Computed values

formula  space group  case  theory  E_form [eV atom⁻¹]
GaBS3  Cc  -  r²SCAN  -0.6
Mn2TiAl  Fm-3m  -  r²SCAN  -0.3
Ba3Rh4Sn4  I-43m  -  PBE  -0.6
LaIrGa2  Cmcm  no spin  r²SCAN  -0.8